{"compound": "MnZn intermetallic", "space_group": "Pm-3m", "method": "PBE", "remark": "not the ground state; doubtful", "density of states within about 0.4 eV of the Fermi level [states/eV per atom]": 0.649}
{"compound": "CoNiGeSi", "space_group": "P2_1/m", "system": "same cell size and shape as PtNiGeSi", "method": "PBEsol", "calculated band gap [eV]": 0.0}